Simulation summary

Compound & System & Theory & Remark & Core-level Al 2p3/2 binding energy (from the vacuum level of the adsorbate-free surface, calibrated to one measured line) [eV] \\
\hline
bare, unpassivated (0001) surface of the α polymorph of Al2O3 & surface Al atom (bonded to 3 O, and to Cl of the adsorbate; 0.2 Å above the adsorbate-free surface's top heavy atom; one of 2 alike) beside intact adsorbed Si2Cl6, at a coverage of 0.73/nm² & PBEsol ΔSCF on r2SCAN+rVV10 geometries & its lab check passed, but had no case like this; its calibration, in a metal, may not carry over; at best metastable, as a reacted form is lower & 78.68 \\